Simulation summary

Y₂Ge₂Bi in P4/mbm, no. 127
functional: DFT (r2SCAN)
shear elastic modulus: 15.1 GPa
Young's modulus E: 42.5 GPa
Poisson's ratio (μ): 0.40
volumetric mass density: 7.28 g/cm³
hydrostatic bulk modulus: 73.3 GPa
universal elastic anisotropy index: 4.9

C₁₄H₁₄Cl₂N₄O₄ in P2₁/c, no. 14
functional: r2SCAN+rVV10 shifted to the HSE06 gap
refractive index at 589 nm at 46° to the c axis: 1.67
index of refraction along b at a wavelength of 589 nm: 1.81
principal refractive index at 589 nm (32° from a): 2.02